Q: What does AM05 give for orthorhombic SrMn$_2$Si$_2$ [Fmmm]?
A: The density of states within about 0.4 eV of the Fermi level is 0.665 states/eV per atom, the spin polarisation near the Fermi level is -31.44 % and the largest spin moment on one atom is 1.895 μB.

Task: estimate the rev-vdW-DF2 result for ZrTi3C2S2 [P3m1].
Answer: density of states within about 0.4 eV of the Fermi level 0.301 states/eV per atom